First-principles data

| compound | case | method | remark | result |
|---|---|---|---|---|
| B at the coincidence interface of Cu(111) with Al-terminated α-Al2O3(0001) | substituting for Cu 1.7 Å from the interface plane, one solute atom per 0.72 nm², matched at 13:4 surface cells, rotated by 13.9°, Al2O3 strained by -4.2% and -4.2% | r²SCAN | not checked against measurements; an idealized interface, with no sites tried inside the Al2O3; the cell's two interfaces act on each other across the thin layer; a lower, rearranged form isn't counted | solute trapping energy relative to an interstitial site in bulk Cu, negative if trapped -0.92 eV |
| B impurity in the Σ5 (001) twist GB of fcc Cu | one solute atom per 0.64 nm² | r²SCAN | this method missed its lab check | segregation energy from interstitial solution in bulk copper to the energetically most favourable site (negative if bound) -1.58 eV |
| H at the coincidence boundary between Cu (111) and hexagonal wurtzite AlN (000-1) terminated by N | one solute atom per 0.72 nm², matched at 13:9 surface cells, rotated by 13.9°, AlN strained by -2.2% and -2.2% | PBEsol | not checked against measurements; an idealized interface, with no sites tried inside the AlN; the cell's two interfaces act on each other across the thin layer | segregation energy from interstitial solution in bulk copper to the energetically most favourable site (negative if bound) -0.86 eV |